DFT results

open-framework Si (Si24) (Cmcm), -0.8% uniaxial strain along [001]
functional: GLLB-SC
harmonic mean of the directional hole effective masses: 0.318 m0
experimental value: unstrained Si (Fd-3m): hole mass = 0.5 m_e (density-of-states)

C6H6IP (P2_1/m)
functional: rVV10
harmonic mean of the directional hole effective masses: 2.687 m0

RhCsS2 (R3m)
functional: DFT-PBEsol
harmonic mean of the directional hole effective masses: 1.230 m0
Hill shear modulus: 37.20 GPa
E_Hill: 95.10 GPa
second-order elastic constant C11: 138.2 GPa
second-order elastic constant C12: 52.10 GPa

AlSbSiS (P3m1)
functional: r²SCAN+D3(BJ)
harmonic mean of the directional hole effective masses: 0.224 m0

Cd7BeSeTe7 (R3m)
functional: DFT-r2SCAN
harmonic mean of the directional hole effective masses: 0.289 m0

ordered Mg0.25Cd0.75Se0.5Te0.5 (Cmm2)
functional: PBEsol+U
harmonic mean of the directional hole effective masses: 0.226 m0

Ti3Pt3Ge2Si (Imm2)
functional: DFT-PBEsol
harmonic mean of the directional hole effective masses: 0.684 m0

Na3TaO4 (I-42m)
functional: DFT-HSE06
remark: doubtful
harmonic mean of the directional hole effective masses: 6.956 m0

C5FeO5 (C2/c), at 1.5 GPa
functional: HSE06+D3
remark: doubtful
harmonic mean of the directional hole effective masses: 5.511 m0

SrSiNbVO8 (P3)
functional: mBEEF
remark: doubtful
harmonic mean of the directional hole effective masses: 2.243 m0

O1-NiO2 (P-3m1), under uniaxial strain of -0.8% in the [1-100] direction
functional: rVV10
remark: doubtful: it relaxed to a cell whose proportions differ from the given one's by over 8%
harmonic mean of the directional hole effective masses: 3.199 m0
E_strain: 0.622 meV per atom
applied uniaxial stress (σ > 0 for tension): -2.493 GPa

eriochalcite (H4CuO2Cl2), under an applied pressure of 7.5 GPa
functional: r²SCAN+D3(BJ)
remark: doubtful
harmonic mean of the directional hole effective masses: 2.734 m0

C7H8N4Te (P2_1), under an applied pressure of 3 GPa
functional: SCAN
harmonic mean of the directional hole effective masses: 1.727 m0

ordered CsCaAs0.25P0.25Sb0.5 (Ama2)
functional: DFT-PBEsol
remark: doubtful
harmonic mean of the directional hole effective masses: 3.494 m0

Al6Ge5 (R-3c)
functional: r²SCAN+D3(BJ)
harmonic mean of the directional hole effective masses: 0.312 m0

CsIO3 (R3m), biaxial ε_∥ = -2.4%, (0001) plane
functional: DFT-r2SCAN
remark: doubtful: two programs disagree under PBEsol
harmonic mean of the directional hole effective masses: 0.811 m0

UCs2O2Cl4 (C2/m), biaxial ε_∥ = +0.75%, (001) plane
functional: DFT-r2SCAN
remark: doubtful
harmonic mean of the directional hole effective masses: 6.192 m0

Ag2PbGeO4 (I222), under an applied pressure of 4 GPa
functional: SCAN
harmonic mean of the directional hole effective masses: 0.843 m0

InCs2F5 (P4/mmm)
functional: DFT-PBEsol
remark: doubtful
harmonic mean of the directional hole effective masses: 5.174 m0

MnLaSbO6 (P312)
functional: r²SCAN+rVV10
harmonic mean of the directional hole effective masses: 2.769 m0
Hill shear modulus: 61.17 GPa
E_Hill: 162.2 GPa
second-order elastic constant C11: 278.3 GPa
second-order elastic constant C12: 135.3 GPa
second-order elastic constant C13: 104.2 GPa

PbSnSr2O6 (C2/m)
functional: r²SCAN-L
remark: doubtful
harmonic mean of the directional hole effective masses: 1.982 m0

ordered Cs1.5Rb0.5O (P-4m2)
functional: DFT-r2SCAN
harmonic mean of the directional hole effective masses: 2.503 m0

ZrGeSi4N8 (I-4)
functional: BEEF-vdW
remark: doubtful
harmonic mean of the directional hole effective masses: 2.073 m0

CaNbVO6 (Cm)
functional: TASK
remark: doubtful
harmonic mean of the directional hole effective masses: 4.494 m0